Calculated properties

DD-r²SCANH run on monoclinic CoAuNa2O4 (No. 6), under 4 GPa pressure finished: max. atomic spin moment m_s = 1.816 μ_B
DFT-PBEsol run on orthorhombic PbCoGdSi2 (No. 39), under 7.5 GPa pressure finished: N(E) within ~0.2 eV of E_F = 0.417 states/eV per atom, spin polarization ratio near the Fermi energy = -8.43 %, max. atomic spin moment m_s = 6.904 μ_B